## (110)-oriented Ca2TlIn surface (Fm-3m)
DFT-r2SCAN results
surface energy σ: 0.67 J/m2

## CaY3CO3 (Pm-3m)
DFT-r2SCAN results
heat of formation: -2.60 eV/atom

## ordered Mg0.75Cd0.25Se0.125S0.875 (I4/mmm)
DFT-r2SCAN results
net spin moment: 0.00 Bohr magnetons per atom

## AgGa2AsS2 (P63mc)
DFT-r2SCAN results
theoretical smallest direct band-gap energy Eg,dir: 1.36 eV

## Cs4Rb2Ti2O7 (P21/c)
DFT-r2SCAN results
net spin moment: 0.00 Bohr magnetons per atom

## TlHg3Cd3GeSb3Se12 (R3), (10-11) surface
r2SCAN+rVV10 results
surface energy σ: 0.44 J/m2

## Sb2As (P-3m1), (01-11) surface
r2SCAN+rVV10 results
surface energy σ: 0.50 J/m2

## ScCu3Ga2 (P63/mmc)
DFT-r2SCAN results
modulus of rigidity: 55 GPa
tensile modulus: 143 GPa

## SOF2 (Cm)
HSE06+D3 results
theoretical Eg: 7.06 eV

## ordered SnSb0.2As0.8 (R-3m)
DFT-r2SCAN results
modulus of rigidity: 35 GPa
tensile modulus: 90 GPa

## MgCu9Sn2 (P-4m2)
DFT-r2SCAN results
net spin moment: 0.00 Bohr magnetons per atom

## Bi3S4Cl (P21/m)
DFT-r2SCAN results
theoretical Eg: 1.72 eV

## Tl2Si2O5 (R32)
DFT-r2SCAN results
heat of formation: -2.25 eV/atom

## Lu5Co3 (P4/ncc)
DFT-PBEsol results
smallest principal plasma frequency: 1.63 eV
maximum plasma frequency over all directions: 1.76 eV
RMS Fermi velocity vF,rms: 1.71 10⁵ m/s
product of bulk resistivity and electron mean free path: 32.4 10⁻¹⁶ Ω m²
ρλ along the best axis: 30.1 10⁻¹⁶ Ω m²
(ρλ)_max (worst axis): 33.7 10⁻¹⁶ Ω m²

## zinc-blende GaSb (F-43m)
QSGW results
QSGW direct band gap: 0.99 eV
measured: band gap = 0.75 eV (zincblende, 300 K)

## V5O6 (P-1), double counting: following, bands: r2scan, kelvin: 600, wavelength: 633
r2SCAN+DMFT at 600 K with no U on the anions, paramagnetic, from the conductivity under 0.5 eV results
remark: as a metal, which may be false
ħω_p (DMFT, σ(ω) integrated from 0 to 0.5 eV): 1.55 eV

## Hg3Ge18O6N20 (P-6)
DFT-r2SCAN results
heat of formation: -0.43 eV/atom

## GaAsSe4 (I-4)
r2SCAN+rVV10 results
heat of formation: -0.27 eV/atom

## ordered Ba0.25Sr0.75HfGeO5 (P2)
DFT-HSE06 results
theoretical Eg^SOC: 5.43 eV

## Ni5Al6O14 (Pmma), temperature: 300
Boltzmann equation in r2SCAN results
remark: without scattering by spins
avg. lattice thermal conductivity (LTC) at 300 K with the r2SCAN meta-GGA: 17.6 W/(m K)

## LaAg3Zn2 (P6/mmm)
DFT-r2SCAN results
net spin moment: 0.00 Bohr magnetons per atom

## Mg4Ag3 (I4/mmm)
DFT-r2SCAN results
heat of formation: -0.19 eV/atom

## Zr3GeO8 (I-42m), (110) surface
DFT-r2SCAN results
surface energy σ: 1.59 J/m2

## ordered Mg0.5Zn0.5Te0.5Se0.5 (R3m)
r2SCAN+rVV10 results
κL along a at 300 K (BTE, r2SCAN): 15.03 W/(m K)
b-axis lattice thermal conductivity at 300 K from the Boltzmann transport equation with r2SCAN: 15.03 W/(m K)
c-axis κ_lat at 300 K from first-principles Boltzmann transport (r²SCAN): 11.01 W/(m K)
thermal-conductivity-weighted median phonon mean free path at 300 K from r2SCAN BTE calculations: 111.3 nm
directionally averaged lattice thermal conductivity κl at 300 K for a monoisotopic composition (Peierls–Boltzmann equation, r2SCAN): 14.35 W/(m K)
four-phonon contribution to the total scattering rate of heat-carrying phonons at 300 K (BTE, r2SCAN): 15.4 %